Calculated properties

With scalar-relativistic r2SCAN, we obtain for a single gas-phase pair of neutral Lu and Ta atoms (projectile: Lu, target: Ta at rest, energy: lab frame, scattering: classical, potential: repulsive part, state: lowest found) (remark: not checked against measurements) a stopping cross section due to elastic nuclear collisions at 197 eV of 492 eV Å², a stopping cross section due to elastic nuclear collisions at 590 eV of 995 eV Å², a stopping cross section due to elastic nuclear collisions at 1967 eV of 2030 eV Å² and a stopping cross section due to elastic nuclear collisions at 5901 eV of 3640 eV Å².